Simulation summary

DFT (r2SCAN) run on Ge3 Si1 Ti2 (space group C222) finished: N(E) within ~0.4 eV of EF = 0.363 states/eV per atom
DFT (PBEsol) run on Ag1 Al1 Co1 Ti1(110) surface (space group P4mm), 16.1 Å slab finished: work function = 4.33 eV
hybrid DFT (HSE06) run on Hf1 Zn2 Zr1 (space group P4/mmm), C_i (q = 0), supercell of 32 atoms finished: calculated electronic gap between occupied and empty levels = 0.000 eV
hybrid DFT (HSE06) run on LuBiO4 (space group C2/c), (010) surface, 10.9 Å film finished: EA = 5.75 eV
DFT (r2SCAN) run on O2 Rb1 Y1 (space group R-3m), Ca_Y, 1 out of 7 finished: total spin moment per cell = 0.993 μ_B, maximum site-projected spin moment = 0.067 μ_B
DFT (LDA) run on SrCaPtAu (space group F-43m), (110) surface, 5.1 Å film (remark: doubtful) finished: work function = 2.75 eV
hybrid DFT (HSE06) run on Fr1 Lu1 S2(11-20) surface (space group P6_3/mmc), 6.0 Å slab finished: mean nearest-neighbour distance = 2.806 Å, slab thickness between the outermost nuclei = 5.509 Å, shortest interatomic distance d_min = 2.536 Å
DFT (r2SCAN) run on Al1 In1 P1 Sb1 (space group P3m1), Al_Sb (q = 0), supercell of 36 atoms finished: mean outward NN displacement Δr around the defect = -0.137 Å, maximum atomic displacement in the host lattice = 0.257 Å
RS-DDH+SOC run on Pb6 S7 Sn1 (space group R-3), Se_S (next to 5 Pb and 1 Sn), 14.3% Se substitution (remark: doubtful: the cells may differ in a second way, such as a distortion that only some of them made, so their differences needn't come from the stated change) finished: calculated width of the largest electronic gap close to EF = 0.322 eV, calculated electronic gap between occupied and empty levels = 0.322 eV
DFT (r2SCAN) run on Nb2 O8 Ti1 Zn1 (space group P2) finished: calculated width of the largest electronic gap close to EF = 2.966 eV, calculated electronic gap between occupied and empty levels = 2.966 eV
r2SCAN+D3(BJ) run on Al1 In1 Pd4 Pt2 (space group I4/mmm) finished: V/N = 15.1 Å3/atom
DFT (r2SCAN) run on Bi1 Cu1 Sr1 (space group P6_3/mmc) finished: E_form = -0.64 eV per atom